Calculated properties

Crystal, Symmetry, Case, Theory, Remark, Result
CsTaB2O6, Pmn21, Be on B's site, r2SCAN with HSE06 band edges, further charges may be stable, unpaired electrons (charge 0) 1; unpaired electrons (charge -1) 0.00
CdCu₂GeS₂Se₂(111) surface, Fmm2, "outermost layer half a layer of Cd, subsurface Se, from the bulk band edges", DFT-r2SCAN, -, electron affinity 4.2 eV
Sn₂Ta(001) surface, Fddd, "outermost layer half a layer of Sn, subsurface Sn", DFT-r2SCAN, -, outer atoms move out from slab middle (Sn) -0.48 Å
MnFe2AuN, P4/mmm, "(100) surface, ending in FeAu over MnFeN", DFT-r2SCAN, -, work function 4.7 eV
titanium dioxide, -, "Bᵢ diffusion, rutile, +3 charge state", DFT-HSE06, this method missed its lab check, migration barrier (along [0 0 1]) 0.72 eV
NiCu3, I4/mmm, "neutral Ni vacancy, Ni-rich", DFT-r2SCAN, -, formation energy 0.9 eV
Co₂Ga₂Sn(01-11) surface, P-3m1, "outermost layer Ga, subsurface Co", DFT-r2SCAN, -, outer atoms move out from slab middle (Ga) -0.38 Å
BaAg2SnSe4, I222, "Se vacancy, in the growth that favours it most", r2SCAN+rVV10 with HSE06 band edges, further charges may be stable, formation energy with Fermi level at valence band top (charge 0) 1.07 eV
zincite (zinc oxide), -, silver–aluminum complex (AgZn–AlZn), PBE0, -, binding energy (positive if they attract) (Ag_Zn(0) + Al_Zn(+1) → Ag_Zn–Al_Zn(+1)) 0.19 eV; binding energy (positive if they attract) (Ag_Zn(-1) + Al_Zn(+1) → Ag_Zn–Al_Zn(0)) 0.61 eV
Y2O3, Ia-3, "Hf migration by the interstitial mechanism, bixbyite, charge +2", DFT-r2SCAN, -, migration barrier (in all three dimensions) 2.10 eV
Ti₀.₅Hf₀.₅CuSn, P6₃mc, randomly substituted solid solution, DFT-r2SCAN, -, formation energy -0.3 eV per atom
Al₉Co₂(001) surface, P2₁/c, "outermost layer Co, subsurface 2 Al and, on the other side, outermost layer Al, subsurface 3 Al", DFT-r2SCAN, -, mean surface energy 1.61 J/m²; mean tensile surface stress averaged over directions 1.4 N/m